GeSiO4 (Fdd2, orthorhombic), -1.5% [001] uniaxial strain / SevenNet-l3i5+D3(BJ) (machine-learned potential) / energy relative to the unstrained cell: 0.649 meV/atom / uniaxial stress, positive in tension: -0.893 GPa
Hg2SO4 (P2/c, monoclinic), biaxial ε∥ = -1.2%, (001) plane / rev-vdW-DF2 / energy relative to the unstrained cell: 0.995 meV/atom / mean in-plane stress, positive in tension: -0.648 GPa
Fe7Cr6 (R-3m, rhombohedral), (0001) in-plane biaxial strain of +2%, no out-of-plane cell relaxation / MEAM (force field) / energy relative to the unstrained cell: 11.58 meV/atom / mean in-plane stress, positive in tension: 7.180 GPa
C14 TiCr2 (P63/mmc), -3% biaxial strain in the (0001) plane, other dimensions held / DFT (r2SCAN) (remark: doubtful) / energy relative to the unstrained cell: 38.95 meV/atom
In4SiS4 (Cc, monoclinic), -1% [010] uniaxial strain / SevenNet-l3i5 (machine-learned potential) / energy relative to the unstrained cell: 0.108 meV/atom / uniaxial stress, positive in tension: -0.131 GPa
BaCuO2 (Cmmm, orthorhombic), +0.8% [010] uniaxial strain / WC / energy relative to the unstrained cell: 0.669 meV/atom / uniaxial stress, positive in tension: 1.776 GPa
Si (Ia-3), +2.4% uniaxial strain along [001] / modified Tersoff (force field) / energy relative to the unstrained cell: -2.247 meV/atom / uniaxial stress, positive in tension: -1.660 GPa
TaRhNi4 (F-43m, cubic), biaxial ε∥ = +2%, (111) plane / PET-OMat-S (machine-learned potential) / energy relative to the unstrained cell: 12.01 meV/atom / mean in-plane stress, positive in tension: 7.557 GPa